Simulation summary

GGA-PBEsol run on BiSbSe3, 2D slab (remark: without LO-TO splitting) finished: top optical phonon = 201 cm-1
PET-OMAD-S (machine-learned potential) run on MoSi2-type HfPd2, (001) biaxial strain, ε = +0.8% (remark: without LO-TO splitting) finished: top optical phonon = 188 cm-1
MACE-MPA-0 (machine-learned potential) run on KLaInTaO6 in P4mm (remark: without LO-TO splitting) finished: top optical phonon = 763 cm-1
PET-OMAD-S (machine-learned potential) run on CuPt-ordered InGaAs2 in R3m, -1.5% biaxial strain in the (0001) plane (remark: without LO-TO splitting) finished: top optical phonon = 244 cm-1
r2SCAN meta-GGA run on HfZr2TiO8 in C222, +0.8% uniaxial strain along [001] (remark: without LO-TO splitting) finished: top optical phonon = 817 cm-1
GGA-PBE run on ordered AlSb0.75As0.25 in Amm2, orthorhombic, (001) biaxial strain, ε = +1.6% (remark: without LO-TO splitting) finished: top optical phonon = 332 cm-1
PBE+D3(BJ) run on SbAsP2 in P1 (remark: without LO-TO splitting) finished: top optical phonon = 337 cm-1
MACE-MPA-0 (machine-learned potential) run on NaYC2O6 in C2, monoclinic (remark: without LO-TO splitting) finished: top optical phonon = 1458 cm-1
GGA-PBEsol run on AlInNSb in Pmm2, orthorhombic (remark: without LO-TO splitting) finished: top optical phonon = 726 cm-1
PET-OMAD-S (machine-learned potential) run on Cd2HgSe3 in I-4m2, tetragonal (remark: without LO-TO splitting) finished: top optical phonon = 181 cm-1
MACE-MPA-0 (machine-learned potential) run on Mg6CuO7 in R-3m, rhombohedral (remark: without LO-TO splitting) finished: top optical phonon = 639 cm-1
WC run on WS2, 2D slab, under an in-plane biaxial strain of +1.6% (remark: without LO-TO splitting) finished: top optical phonon = 427 cm-1
SevenNet-l3i5+D3(BJ) (machine-learned potential) run on Ba2HgB2O6 in R-3m, rhombohedral (remark: without LO-TO splitting) finished: top optical phonon = 1160 cm-1
MACE-MPA-0 (machine-learned potential) run on CoPt2Si6 in P-3m1 (remark: without LO-TO splitting) finished: top optical phonon = 355 cm-1
PET-OMAD-S (machine-learned potential) run on NbMo2 in I4/mmm, tetragonal (remark: without LO-TO splitting) finished: top optical phonon = 255 cm-1
MACE-MPA-0 (machine-learned potential) run on SrMgTi2O6 in Fm-3m, cubic (remark: without LO-TO splitting) finished: top optical phonon = 858 cm-1